amorphous indium zinc oxide with an atomic In:Zn ratio of 1:2, O atom (bonded to 4 Zn at 1.92 to 2.14 Å), defect-free, quenched sample 7 | r²SCAN (remark: such values missed their lab check; a learned potential made the glass; the sign means little, as η is near 1) | C_Q(¹⁷O) 2.29 MHz | electric field gradient asymmetry parameter 1
amorphous In-Ga oxide (In:Ga = 3:1), O atom (bonded to 3 In; 3.37 Å from the defect) at interstitial H (charge -1; as a hydroxyl; nearest metals Ga at 2.3 Å, In at 2.6 Å, In at 2.8 Å, Ga at 3.0 Å and In at 3.3 Å) | r²SCAN (remark: such values missed their lab check; a learned potential made the glass; the structure isn't a minimum in HSE06; it may ionize in a larger cell; metals trap two of the electrons, and in HSE06 such forms are almost never as stable as charge +1; includes a lasting rearrangement of the glass) | C_Q(¹⁷O) 4.18 MHz | electric field gradient asymmetry parameter 0.36
amorphous InGaZnO_x (In/Ga/Zn molar ratio 2/1/2), O atom (bonded to 3 In; 3.52 Å from the defect) at an O vacancy (charge 0; the missing O was bonded to 2 In and 1 Ga; nearest metals In at 1.5 Å, In at 2.0 Å, Ga at 2.1 Å, Ga at 3.2 Å and Zn at 3.4 Å) | r²SCAN (remark: such values missed their lab check; a learned potential made the glass) | C_Q(¹⁷O) 4.36 MHz | electric field gradient asymmetry parameter 0.24
amorphous In-Zn oxide (In:Zn = 1:3), O atom (bonded to 1 In and 3 Zn; 2.55 Å from the defect) at an O vacancy (charge +2; the missing O was bonded to 1 In and 3 Zn; nearest metals Zn at 2.2 Å, Zn at 2.2 Å, In at 2.6 Å, Zn at 2.6 Å and Zn at 3.5 Å) | r²SCAN (remark: such values missed their lab check; a learned potential made the glass) | C_Q(¹⁷O) -2.28 MHz | electric field gradient asymmetry parameter 0.79
amorphous indium zinc oxide with an atomic In:Zn ratio of 1:1, O atom (bonded to 1 In and 3 Zn at 1.95 to 2.14 Å), defect-free, quenched sample 7 | r²SCAN (remark: such values missed their lab check; a learned potential made the glass) | C_Q(¹⁷O) -2.99 MHz | electric field gradient asymmetry parameter 0.38
amorphous indium gallium oxide with an atomic In:Ga ratio of 1:5, O atom (bonded to 1 In and 2 Ga; 3.35 Å from the defect) at an O vacancy (charge +2; the missing O was bonded to 3 Ga; nearest metals Ga at 1.6 Å, Ga at 2.0 Å, Ga at 2.1 Å, In at 2.9 Å and Ga at 3.6 Å) | r²SCAN (remark: such values missed their lab check; a learned potential made the glass; the sign means little, as η is near 1) | C_Q(¹⁷O) -3.62 MHz | electric field gradient asymmetry parameter 1
amorphous Ga2O3, O atom (bonded to 3 Ga at 1.84 to 1.94 Å) (the 3rd highest in coupling of 3 such), defect-free, quenched sample 5 | r²SCAN (remark: such values missed their lab check; a learned potential made the glass) | C_Q(¹⁷O) -4.79 MHz | electric field gradient asymmetry parameter 0.79
amorphous gallium zinc oxide with an atomic Ga:Zn ratio of 1:1, O atom (bonded to 2 Ga and 1 Zn at 1.83 to 1.95 Å) (the lower in coupling of 2 such), defect-free, quenched sample 3 | r²SCAN (remark: such values missed their lab check; a learned potential made the glass) | C_Q(¹⁷O) 4.00 MHz | electric field gradient asymmetry parameter 0.56
amorphous indium zinc oxide with an atomic In:Zn ratio of 1:5, O atom (bonded to 4 Zn; 2.94 Å from the defect) at an O vacancy holding one H (charge +1; as H on metal; the missing O was bonded to 4 Zn; nearest metals Zn at 1.9 Å, Zn at 2.0 Å, Zn at 2.2 Å, Zn at 2.3 Å and Zn at 2.7 Å) | r²SCAN (remark: such values missed their lab check; a learned potential made the glass) | C_Q(¹⁷O) 2.69 MHz | electric field gradient asymmetry parameter 0.72
amorphous InGaZnO_x (In/Ga/Zn molar ratio 3/1/1), O atom (bonded to 3 In and 1 Zn; 2.98 Å from the defect) at an O vacancy with one H 3.4 Å away (charge -1; as H on metal; the missing O was bonded to 2 In, 1 Ga and 1 Zn; the metals nearest to the vacant site are In at 1.9 Å, In at 1.9 Å, In at 2.5 Å, Zn at 2.5 Å and Ga at 3.3 Å) | LAK on r²SCAN geometries (remark: such values missed their lab check; a learned potential made the glass; metals trap two of the electrons, and in HSE06 such forms are almost never as stable as charge +1) | C_Q(¹⁷O) 2.21 MHz
amorphous gallium zinc oxide with an atomic Ga:Zn ratio of 2:1, O atom (neighbours Ga at 1.88 Å (which has 4 O), Ga at 1.91 Å (4 O), Zn at 1.93 Å (3 O); 2.98 Å from the defect) at an O vacancy (charge +2; the missing O was bonded to 2 Ga and 1 Zn; nearest metals Zn at 2.6 Å, Zn at 3.0 Å, Ga at 3.1 Å, Ga at 3.2 Å and Ga at 3.6 Å) | r²SCAN (remark: such values missed their lab check; a learned potential made the glass) | C_Q(¹⁷O) 6.52 MHz | electric field gradient asymmetry parameter 0.31
amorphous InGaZnO_x (In/Ga/Zn molar ratio 1/3/2), O atom (bonded to 2 Ga and 1 Zn at 1.85 to 1.94 Å), defect-free, quenched sample 6 | r²SCAN (remark: such values missed their lab check; a learned potential made the glass; the sign means little, as η is near 1) | C_Q(¹⁷O) 5.81 MHz | electric field gradient asymmetry parameter 0.93